Calculated properties

When Li2Pd2In (P41212) is calculated with r2SCAN, the computed Eg is 0.0 eV.
When CsTl3TiO4 (P1, No. 1) is calculated with HSEsol, the computed Eg is 2.6 eV.
We ran r2SCAN on Ag2Se (R-3) and found that its computed Eg is 2.0 eV. In experiments on Ag2Se (β), the band gap is 0.07 eV.
When BiSc2S3Br3 (P2_1/m, No. 11) is calculated with r2SCAN+rVV10, the computed Eg is 2.1 eV.
When Ni2ZnB (Cmcm, No. 63) (no spin) is calculated with r2SCAN, the computed Eg is 0.0 eV.
We ran r2SCAN on Mn4PdCu (P4/mmm, No. 123) and found that its computed Eg is 0.0 eV.
When CuCr2O4 (I41md) is calculated with r2SCAN, the computed Eg is 0.3 eV.
We ran HSE06 on RhSbTe (Pmn2_1, No. 31) and found that its computed Eg is 0.0 eV.